* K2Pb2O3 (space group I213): DFT (r2SCAN) static permittivity 9.7
* Cs3GeF7 (space group P4/mbm): DFT (r2SCAN) static permittivity 8.0
* La2Ti2O5Se2 (space group C2/m): DFT (r2SCAN) static permittivity 33.6
* Nb2O5 (space group P212121): DFT (r2SCAN) static permittivity 25.3; vs experimental value: Nb2O5 (amorphous): static permittivity 40
* potassium aurate (space group Pmmm): DFT (r2SCAN) static permittivity 7.9
* Sr2FeCrAsO3 (space group P4/nmm): r2SCAN and PBEsol+U static permittivity 21.0
* YSc3O6 (space group Ia-3): DFT (r2SCAN) static permittivity 17.1
* ZnNiAlO4 (space group C2/c): r2SCAN+U and HSE06 static permittivity 9.2
* MnIn2F8 (space group C2/m): r2SCAN+U and HSE06 static permittivity 7.4
* cesium hexachloroselenate (space group Fm-3m): r2SCAN and r2SCAN+rVV10 static permittivity 6.5
* BaLaInO4 (space group P21/c): DFT (r2SCAN) static permittivity 22.3
* CaTaF7 (space group P21/m): DFT (r2SCAN) static permittivity 10.1